Calculated properties

HfSn₃S₅Se₃ (Pm) / HISS / electron effective mass m* 0.45 m_0